First-principles data

rev-vdW-DF2 run on pristine (-111) facet of monoclinic-phase HfO2, ordered monolayer of the thiol C6H5F9S (R-SH → RS* + H*, R = 1H,1H,2H,2H-perfluorohexyl, H* on a surface anion), 1-molecule cell, 2.29 molecules/nm² (remark: this kind of calculation missed its lab check; such tilts were far too large) finished: chain tilt angle from the surface normal = 61 deg
rev-vdW-DF2 run on Me-amd ligand loss from RuO(Me-amd)* to give RuO* and Me-amd* on the (10-15) surface of ruthenium, Me-amd: N,N'-dimethylacetamidinate (remark: this method missed its lab check; the barrier may be too low, as DFT didn't follow the whole path) finished: forward barrier Ea,fwd, referenced to the adsorbed reactant = 0.77 eV
CCSD(T)//ωB97X-D3(BJ) run on gaseous InMe(PH3), name: methyl(phosphine)indium (remark: not checked against measurements) finished: ionization energy without geometry relaxation = 7.19 eV, IE_ad = 6.91 eV
PBE0-D3(BJ)//ωB97X-D3(BJ) run on electron-impact cracking of CoBr(CO)2 gas to CoBr(CO)⁺ + CO + 2e⁻ (remark: not checked against measurements) finished: minimum energy thermochemically required for the reaction at 0 K = 9.76 eV